{"compound": "amorphous gallium-zinc oxide (1:5 Ga:Zn)", "system": "Ga atom (bonded to 4 O; 3.84 Å from the defect) at an O vacancy holding one H (charge +1; as H on metal; the missing O was bonded to 1 Ga and 2 Zn; nearest metals Ga at 1.9 Å, Zn at 2.0 Å, Zn at 2.6 Å, Zn at 2.8 Å and Zn at 2.9 Å)", "method": "DFT (r2SCAN)", "remark": "not checked against measurements; a learned potential made the glass; includes a lasting rearrangement of the glass; without the cell's charged background, about 0.2 eV higher per unit of positive charge; with the core hole its sign may differ", "initial-state Ga 1s binding energy relative to the average for gallium in the defect-free film [eV]": -0.39, "defect-induced initial-state shift in the Ga 1s binding energy of the same atom [eV]": 0.04}
{"compound": "aqueous-phase attack of the HF₂⁻ ion that cleaves the Si–N bond of Si(NH₂)(OH)₂-NHSiH₃ (a cluster representing silicon nitride)", "system": "extra explicit waters: 3, etchant: 1 M, mechanism: associative", "method": "ωB97M-V/C-PCM//B3LYP-D4", "remark": "this method missed its lab check", "Gibbs energy change ΔG for forming the prereaction complex from the separated reactants at 25 °C [kJ mol⁻¹]": 15.4, "G(TS1) − G(separated reactants) for Si–F formation at 25 °C [kJ mol⁻¹]": 39.3, "Gibbs free energy at 25 °C of adduct intermediate Int1 referenced to the infinitely separated reactants [kJ mol⁻¹]": -23.2, "ΔG(separated reactants → adduct Int2) at 25 °C [kJ mol⁻¹]": 36.0, "Gibbs free energy of the third intermediate (adduct) relative to the separated reactants at 25 °C [kJ mol⁻¹]": 17.4, "ΔG(TS4) vs. separated reactants (Si–N cleavage, 25 °C) [kJ mol⁻¹]": 25.4}
{"compound": "O adsorbed on the Rh(111) surface with 1.9 preadsorbed EtCp ligands per nm²", "system": "slab area 1.57 × 10⁻¹⁴ cm² per cell", "method": "optB88-vdW//rev-vdW-DF2", "remark": "the same calculation in rev-vdW-DF2 missed its lab check on clean surfaces; the clean surface's cell may differ in width", "E_ads − E_ads(clean surface), positive if weaker [eV]": 0.04}
{"compound": "amorphous indium-gallium oxide (3:1 In:Ga)", "system": "O atom (bonded to 3 In and 1 Ga at 1.98 to 2.29 Å), defect-free quenched configuration #3", "method": "HSE06 on r²SCAN geometries", "remark": "such values missed their lab check; a learned potential made the glass", "¹⁷O quadrupolar coupling constant C_Q [MHz]": -2.01}